formula	symmetry	case	theory	remark	result
Si(110):H (1 H per top Si)	-	etch step (*Si)(*SiH)2SiH + CF2(g) → (*Si)(*SiH)SiH-CF2-*SiH (CF2 inserting into the Si-Si chain bond), in-plane cell area of 1.25 nm²	HSE06-D3(BJ)//r²SCAN+rVV10 with a ωB97M-V cluster correction	not checked against measurements	adsorption energy E_ads before reaction (negative = exothermic) -0.13 eV; energy change on forming the product from the separated reactants -1.46 eV
the intrinsic stacking fault on (111) in a random fcc Cu0.917Au0.083 alloy	-	without segregation	RPBE on r²SCAN geometries	the same calculation in r2SCAN missed its lab check	planar fault energy 37.3 mJ/m²
the gas-phase dissociation WPhCl5⁺ → WCl5⁺ + Ph	-	-	ωB97M-V//ωB97X-D3(BJ)	not checked against measurements	dissociation energy at 0 K 1.43 eV
InGaZnO4	P2/m	N on O's site next to a vacancy of O, Ga and Zn ordered in rows, charge 0, spin 1/2, on the O site with 2 Ga and 2 Zn at a mean 1.99 Å and the O site with 2 Ga and 2 Zn at a mean 2.03 Å, about C1 symmetry, nucleus: Ga with 4 O at 1.90 to 2.07 Å, with the most spin	DD-PBE0 on HSE06 geometries	this charge is never the stable one; the isotropic part lacks core polarization	Fermi contact term for ⁶⁹Ga 1528 MHz; dipolar hyperfine coupling T(⁶⁹Ga) (A∥ = A_iso + 2T) 48.8 MHz
gaseous Cu(NEtMe)⁺	-	doublet, cation of: (ethylmethylamido)copper	ωB97X-D3(BJ)	-	d(Cu–N) 1.897 Å
gas-phase ion-pair formation e⁻ + styrene → Ph⁻ + C2H3⁺ + e⁻	-	-	r²SCAN-D4//ωB97X-D3(BJ)	not checked against measurements	reaction threshold energy from thermochemistry at 0 K 12.50 eV
NiAl	Pm-3m	in uniaxial strain normal to (111), lateral lattice held	DFT (r2SCAN)	-	length of the most stretched Ni–Al bond at 0% tensile strain 2.477 Å; length of the most stretched Ni–Al bond at 1.2% tensile strain 2.507 Å; length of the most stretched Ni–Al bond at 3% tensile strain 2.552 Å; length of the most stretched Ni–Al bond at 6% tensile strain 2.626 Å; length of the most stretched Ni–Al bond at 9% tensile strain 2.700 Å; length of the most stretched Ni–Al bond at 12% tensile strain 2.774 Å
amorphous In-Ga-Zn oxide (In:Ga:Zn = 1:1:2)	-	O atom (neighbours Ga at 1.88 Å (which has 5 O), Zn at 1.92 Å (4 O), In at 2.10 Å (5 O)), defect-free, quenched sample 1, 1 eV broadening, energy scale calibrated to ZnO's measured peak	LAK with a full core hole on r²SCAN geometries	such values missed their lab check; a learned potential made the glass	E_peak (O K-edge XAS, peak 5 of 5) 544.1 eV
pristine Mo(110)	-	Ga atom (in CH3Ga; bonded to C, and to 4 Mo of the surface) of reacted GaMe3 (split into CH3Ga (on Mo) and 2 × CH3 (on Mo)), coverage 0.89 × 10¹⁴ cm⁻²	PBEsol ΔSCF on r²SCAN+rVV10 geometries	its lab check passed, but had no case like this; its calibration, in a metal, may not carry over; other products may be lower	Ga 2p3/2 core-electron binding energy (CEBE) from E_F on a scale anchored to one measured line 1115.85 eV
clean Si-Co-Si trilayer-terminated CoSi2(111)	-	C atom (bonded to 3 H and N; one of 4 alike) of intact adsorbed SiH2(NMe2)2, coverage 0.91 × 10¹⁴ cm⁻²	RPBE ΔSCF on r²SCAN+rVV10 geometries	its lab check passed, but had no case like this; partly dissociated, with a bond stretched by over 18%	C 1s core-electron binding energy (CEBE) from E_F on a scale anchored to one measured line 285.28 eV
fluorinated monoclinic ZrO2(-111) with a surface F density of 18.0 × 10¹⁴ cm⁻²	-	surface Zr atom (bonded to 5 F and 3 O; 1.8 Å below the surface's top heavy atom; one of 3 alike)	HSE06 ΔSCF on r²SCAN+rVV10 geometries	its lab check passed, but had no case like this; the surface is metastable, as it has a lower form; its calibration, in a metal, may not carry over; less sure for a transition metal in a compound	Zr 3d5/2 core-electron binding energy (CEBE) relative to vacuum after calibration to a single measured line 190.04 eV
amorphous Si3N4 with surface densities of 4.3 NH2 and 4.3 NH per nm²	-	inhibitor layer of benzotriazole (bound by benzotriazole + NH2* → C6H4N3* + NH3), 1.16 nm² slab cell, inhibitor loading 0.9 molecules/nm²	r²SCAN+rVV10	one patch of a glass that a learned potential made; the slab has a lower form	average N-Si distance in the surface bonds 1.83 Å; average Bader charge on each molecule's largest adsorbed fragment -0.87 e; change in the cell's dipole moment from the uninhibited surface (positive if its positive end points outward) -0.07 e Å
isolated neutral Ge–W atom pair	-	lowest state identified, atoms colliding head-on, vs. initial relative kinetic energy	scalar-relativistic MP2	not checked against measurements; lacks spin-orbit coupling, which matters here; less sure, as one determinant describes the pair poorly	minimum approach distance at an energy of 30 eV 1.383 Å
TiN(111), with a full layer of O in the places of the next N, and H on one O in three	-	Mo atom (in C8H27MoN4; bonded to 4 N, and to O of the surface) of reacted Mo(NMe2)4 (turned into C8H27MoN4 (with H3 from the slab, on O)), coverage 1.08 per nm²	RPBE ΔSCF on r²SCAN+rVV10 geometries	its lab check passed, but had no case like this; an idealized termination; its calibration, in a metal, may not carry over; other products may be lower; less sure for a transition metal in a compound	Mo 3d5/2 core-electron binding energy (CEBE) from E_F on a scale anchored to one measured line 227.70 eV
Al(100) + 6.3 F/nm² (adsorbed on the bare surface)	-	removal of one surface atom as AlF(g), cell area 1.27 nm²	rev-vdW-DF2//r²SCAN+rVV10	not checked against measurements; a rebuilt layer, which a real surface needn't reach; an upper bound	ΔE_removal at the most favorable site found, with any ligands drawn from the surface 2.42 eV
antipolar orthorhombic (Pbca) ZrO2 with Ta on 3.12% of the cation sites and N on 1.56% of the anion sites	-	stress-free, one quasi-random Zr31TaO63N cell	DFT (r2SCAN)	not checked against measurements	min(a_pc, b_pc, c_pc) 5.041 Å; intermediate-length cell edge in the pseudocubic setting 5.096 Å; longest pseudocubic lattice parameter 5.264 Å
gas-phase insertion pathway from SiHCl3 + SiCl2 to SiHCl2SiCl3	-	-	ωB97X-D3(BJ)	-	entropy of activation at 298 K and 1 bar (singlet pathway, from separated reactants) -167.8 J/(mol K); zero-point energy of the singlet transition state relative to the separated reactants 2.6 kJ mol⁻¹
N dangling bond (backed by two Si) with added H near the interface of SiO2 on Si3N4 (model 2)	-	1.2 Å into the a-Si3N4 from interface 2	hybrid DFT (HSE06)	one site in one model	total spin magnetization in charge state 0 0.00 μB
freestanding (101)-oriented tetragonal HfO2 (P42/nmc) thin film with a thickness of 6 cation layers	-	indices referred to a 3.6 × 3.6 × 5.2 Å cell, clean surfaces, 2 Nd substituting for Hf and 1 O vacancy per 45 Å² surface cell, dopants in the second cation layer from the surface	LDA on r²SCAN+rVV10 geometries	not checked against measurements; the doped film is only metastable	solution energy (taking up hexagonal Nd2O3 and giving off monoclinic HfO2) -0.615 eV per Nd; E_vac offset change vs. undoped film (dopant-side face − far face) -1.23 eV
a single Ta adatom on α-cristobalite SiO2(101) with 4.9 F per nm²	-	unreacted with the surface	rev-vdW-DF2	the same calculation in r2SCAN+rVV10 missed its lab check; rests on an intact structure that is metastable against reacting with the surface	energy gain on adsorption of an isolated atom, E(slab) + E(free atom) − E(adatom/slab) 0.18 eV
W(CH3C(CH2)(CH3)N) adsorbed on Si-terminated tetragonal WSi2(112)	-	-	r²SCAN+rVV10//rev-vdW-DF2	the same calculation in rev-vdW-DF2 missed its lab check	formation energy (reference phases: W(s), CH4(g), NH3(g), H2(g)) 3.15 eV
uncovered (100) face of Si0.5Ge0.5, reconstructed into asymmetric dimers with primitive (2×2) periodicity	-	surface Ge atom (bonded to 3 Si, and to Si of the adsorbate; 0.4 Å below the adsorbate-free surface's top heavy atom) beside reacted SiMe2(NMe2)2 (split into C4H12NSi (on Ge and Si) and C2H6N (on Si)), coverage 0.82 × 10¹⁴ cm⁻²	r²SCAN ΔSCF on r²SCAN+rVV10 geometries	its lab check passed, but had no case like this; one random arrangement of the alloy; a 3p hole stands in for the 3d one; other products may be lower	Ge 3d5/2 XPS binding energy referred to the vacuum level of the surface before adsorption and calibrated to a single measured peak 34.04 eV; Ge 3d5/2 binding energy shift relative to the substrate peak 0.12 eV; initial-state contribution to the Ge 3d5/2 core-level shift relative to the substrate peak 0.04 eV; final-state term of ΔE_B(Ge 3d5/2) relative to the substrate peak 0.08 eV
the aqueous cleavage of the Ge-H bond of Ge(GeH3)F2-H (a cluster model of germanium) by HF2⁻	-	3 further explicit waters, etchant at 1 mol/L, associative path	ωB97M-V/C-PCM//B3LYP-D4	this method missed its lab check; no saddle was found, so a constrained structure stands in for it	ΔG_TS1 relative to the sum of the isolated reactants (Ge–F bond making, T = 25 °C) 32.1 kJ mol⁻¹
4H-SiC	P63mc	(Vac_C + P_C) complex, 4H polytype, charge +2, spin 1/2, on the quasi-cubic site of C and the quasi-cubic site of C, about C1 symmetry, nucleus: Si with 3 C at 1.83 to 1.87 Å, with the most spin	hybrid DFT (HSE06)	-	spin density integrated over the atom's Voronoi cell 0.201 electrons; s contribution to the site's PAW-sphere spin magnetisation 0.012 electrons; p-projected spin magnetization within the atom's PAW sphere 0.064 electrons; d-projected spin magnetization within the atom's PAW sphere 0.006 electrons
neutral Sn–O bond hydrolysis in Sn(OH)3–OSn(OH)3 (SnO2 cluster model) in water	-	pure-water hydrolysis, 4 explicit water molecules added	r²SCAN-D4/SMD//B3LYP-D4	this method missed its lab check; includes the metal's uptake of water; the metal may hold too few waters; forms with a further bridge, which can be much lower, were left out	ΔG_RC relative to isolated reactants (T = 25 °C) -88.8 kJ mol⁻¹; ΔG‡ (Sn–O cleavage, 25 °C, vs. separated reactants) -47.5 kJ mol⁻¹; Gibbs free energy change from the separated reactants to the product complex at 25 °C -64.1 kJ mol⁻¹
c-BP	-	F_P, q = +1, S = 1/2, F relaxed off-site, no electron-phonon scattering	r²SCAN + T-matrix and Boltzmann transport	this method missed its lab check on dopants that give free carriers; leaves out scattering by the defect's spin or reorientation	κ_lat(300 K) at a defect concentration of 1×10¹⁷ cm⁻³ 468 W/m·K; κ_ph (T = 300 K, n_def = 1 × 10¹⁸ cm⁻³) 437 W/m·K; lattice thermal conductivity κ_l (300 K, 1e19 defects/cm³) 313 W/m·K; κ_latt(300 K) at a defect concentration of 1×10²⁰ cm⁻³ 130 W/m·K
a rearranged form of amorphous Al2O3 with OH, after replacing 3.6 OH per nm² by F	-	1.11 nm² cell	rev-vdW-DF2//r²SCAN+rVV10	a rebuilt layer, which a real surface needn't reach; one patch of a glass that a learned potential made	vacuum level offset between the modified and unmodified surfaces (modified minus unmodified), referenced to the bulk-like region of the slab 1.18 eV
gas-phase reaction ZnMe(SiH3) → ZnMe + SiH3	-	-	a collision-limit estimate on r²SCAN-D4//PBE0-D3(BJ)	not checked against measurements	log10 of an upper bound on the high-pressure rate constant in s⁻¹ at 200 °C -12.8; log10 of an upper bound on the high-pressure rate constant in s⁻¹ at 300 °C -7.5; log10 of an upper bound on the high-pressure rate constant in s⁻¹ at 400 °C -3.9
Mo(C6H6)(a) → Mo(a) + C6H6(a) on the (112) face of tetragonal MoSi2 terminated by Si	-	-	r²SCAN+rVV10//rev-vdW-DF2	this method puts whole depositions too far uphill	reaction energy with each species adsorbed separately 1.85 eV
YMgZn	P-62m	r2SCAN structure	r²SCAN + SOC + Boltzmann transport with a constant relaxation time	the same calculation in r2SCAN missed its lab check on Hall coefficients for a constant mean free path; so anisotropic that a polycrystal's value can lie far from the mean	weak-field ordinary Hall coefficient at 295 K with the magnetic field along the a axis 1.84 ×10⁻¹⁰ m³/C; weak-field ordinary Hall constant at 295 K for a c-axis field (positive if hole-like) 16.6 ×10⁻¹⁰ m³/C; direction-averaged initial slope dρ_H/dB of the ordinary Hall resistivity at 295 K (negative if electron-like) 6.77 ×10⁻¹⁰ m³/C
the aqueous equilibrium [Ni(C2O4)(H2O)4] + C2O4²⁻ ⇌ [Ni(C2O4)2(H2O)2]²⁻ + 2 H2O	-	ligand, in any protonation state: oxalate	ωB97M-V/SMD//B3LYP-D4 with no outer waters	this method missed its lab check; the method's mean absolute error on like measurements is 8.1 log units	log stability constant (log₁₀ K) at 25 °C 10.7; Δ_rG⦵(25 °C) -61.3 kJ mol⁻¹
bixbyite In2O3	-	S_O, +3 charge state, S = 1/2, symmetry close to C1	DD-PBE0 on HSE06 geometries	this charge is never the stable one	combined contribution of all indium atoms to the net spin magnetisation 0.01 electrons; combined contribution of all oxygen atoms to the net spin magnetisation 0.54 electrons; combined contribution of all sulfur atoms to the net spin magnetisation 0.45 electrons